DFT results

Q: What does r2SCAN+rVV10 give for a freestanding (-111)-oriented monoclinic Hf0.5Zr0.5O2 (P21/c) thin film with a thickness of 6 cation layers (Hf and Zr in alternate planes, with 2 H2O taken up on each face, doped with 1 Ti for Hf per 44 Å² cell, dopants in the second cation layer at the face with the higher vacuum level before doping) (remark: this method missed its lab check)?
A: The dopant segregation energy from the center of the film (negative when segregation is favored) is -0.016 eV per Ti.